| compound | symmetry | system | theory | average volume per atom [Å³/atom] |
|---|---|---|---|---|
| AlB2P3 | P3m1 | at 10 GPa | PET-MAD-S 1.6 (machine-learned potential) | 13.2 |
| Mg3Ni2Pd4Sb3 | Imm2 | - | GAM | 16.7 |